Calculated properties

crystal  symmetry  case  theory  remark  result
hexagonal tantalum disilicide  P6222  0.2 atomic percent excess silicon  r2SCAN + transition-state theory with r2SCAN vibrations  this method missed its lab check on diffusion in compounds; a lower path may exist  diffusion activation energy Q of Si in the c direction at 300 °C (net atomic transport, not tracer) 3.68 eV; log10 of the mass-transport (non-tracer) diffusion coefficient of Si along the c axis in cm²/s at 100 °C -50.5; log10 of the mass-transport (non-tracer) diffusion coefficient of Si along the c axis in cm²/s at 300 °C -33.2; log10 of the mass-transport (non-tracer) diffusion coefficient of Si along the c axis in cm²/s at 400 °C -28.4; D_0 of Si for net transport (not tracer), ∥ c 0.1 cm²/s; activation volume for net-transport (non-tracer) diffusion of Si along the c axis -0.13 atomic volumes
α-quartz silicon dioxide  -  P-O pair (P_Si–O_i), charge 0, spin 1/2, about C2 symmetry, nucleus: O with 1 P at 1.57 Å, part of the defect and with the most spin  DD-PBE0 on HSE06 geometries  -  isotropic ¹⁷O hyperfine constant A_iso -52.2 MHz; ¹⁷O anisotropic hfi parameter (A∥ − a)/2 -135 MHz; nuclear quadrupole coupling constant of ¹⁷O -11.5 MHz; integrated spin magnetization in the atom's Voronoi volume 0.846 electrons
single K atom on freestanding pristine graphene  -  relaxed adsorption geometry  r2SCAN+rVV10  -  Q_B(K) 0.91 e; shortest K-C distance 2.95 Å
amorphous In-Ga-Zn oxide (In:Ga:Zn = 10:1:1)  -  O atom (bonded to 3 In at 2.07 to 2.09 Å), defect-free, quenched sample 2  HSE06 on r2SCAN geometries  such values missed their lab check; a learned potential made the glass  nuclear quadrupole coupling constant C_Q of ¹⁷O 5.50 MHz
2H-MoSe2 (P63/mmc) with Br on 1.56% of the Se sites (5.0×10²⁰ cm⁻³)  -  bulk layered crystal, periodic array of neutral dopants, at the undoped r2SCAN+rVV10 lattice, no spin-orbit coupling  LAK on r2SCAN+rVV10 geometries  not checked against measurements  electron Fermi energy (E_F − E_c) from the unperturbed host band structure at the same carrier concentration 0.109 eV; DOS(E_F) of the pristine host under equivalent rigid-band electron doping 7.3e+21 per eV per cm³
OH/NH-covered β-Si3N4(0001), with 6.0 OH nm⁻² and 6.0 NH nm⁻²  -  reaction OH* + aniline → NHPh* + H2O, in-plane cell area 1.50 nm², pressure of the gas 10 Pa  transition-state theory on r2SCAN+rVV10  this method missed its lab check on sticking probabilities; the slab has a lower form  log10 of the net rate per site in s⁻¹ at 150 °C, ignoring competing reactions -23.4; log10 of the net rate per site in s⁻¹ at 250 °C, ignoring competing reactions -19.2; log10 of the net rate per site in s⁻¹ at 350 °C, ignoring competing reactions -16.3; log10 of the net rate per site in s⁻¹ at 450 °C, ignoring competing reactions -14.2
bare Mo(110)  -  reaction HfCp(OMe)3 → C8H13HfO3* + H* (by C-H scission; HfCp(OMe)3 = (cyclopentadienyl)trimethoxohafnium), 1.12 nm² cell  r2SCAN+rVV10  -  C–H separation at the saddle point for the bond that breaks 1.39 Å; minimum possible magnitude of the transition state's imaginary frequency 773 1/cm; zero-point energy difference between the transition state and the separated reactants -0.25 eV
[RuF5(OH)]2- (solvent: water)  -  triplet state, octahedral geometry  B3LYP-D4/C-PCM with no outer waters  -  shortest bond distance d(Ru–F) 1.916 Å; Ru–F bond length (max) 2.010 Å; Ru–O_OH distance 1.943 Å
amorphous InGaZnO4 with a low mass density of 4.75 g cm⁻³  -  O atom (bonded to 3 In and 1 Ga; 2.87 Å from the defect) at interstitial H (charge +1; as a hydroxyl; nearest metals Zn at 2.5 Å, In at 2.6 Å, Zn at 2.6 Å, In at 2.8 Å and In at 3.0 Å)  LAK on r2SCAN geometries  such values missed their lab check; a learned potential made the glass; the sign means little, as η is near 1  nuclear quadrupole coupling constant C_Q of ¹⁷O 2.00 MHz
NH2* dissociation to NH* + H* on the CoAl(110) surface exposing both Al and Co  -  -  r2SCAN+rVV10//rev-vdW-DF2  not checked against measurements; the slab's lower magnetic state isn't used  reaction energy E_rxn, non-interacting separate adsorbates -0.66 eV
unsupported (0001) nanosheet of 6 cation layers taken from the wurtzite polymorph of AlN (P6_3mc)  -  2×2 cell (33 Å²), adsorbed ion pairs at 2 per cell, F⁻ on the positive face, H⁺ on the negative face  HSE06 on r2SCAN+rVV10 geometries  not checked against measurements; sensitive to the arrangement of H; the k-mesh can miss a band edge  ionization energy I at the face with positive polarization charge 6.06 eV; ionization potential of the negatively polarized surface 5.56 eV; EA of the positively polarized surface 4.27 eV; electron affinity of the negative polar surface 3.77 eV; calculated band-gap energy (counting any surface states) 1.79 eV
clean copper (111) surface  -  reaction Ru(tmm)(CO)3 → Ru(CO)3* + tmm* (Ru(tmm)(CO)3 = tricarbonyl(trimethylenemethane)ruthenium) at a full inhibitor layer of hexanethiol (bound by HexSH → C6H13S* + ½ H2; 6.1 per nm²), less one molecule per cell,, in-plane cell area 1.48 nm², pressure of the gas 10 Pa  transition-state theory on r2SCAN+rVV10  not checked against measurements; a surface atom is drawn up, over an unknown barrier; from a constrained structure, not a true saddle; the final products' energy is unknown; with estimated vibrations  log10 of the net rate per site in s⁻¹ at 150 °C, ignoring competing reactions -41.0; log10 of the net rate per site in s⁻¹ at 250 °C, ignoring competing reactions -33.2; log10 of the net rate per site in s⁻¹ at 350 °C, ignoring competing reactions -27.9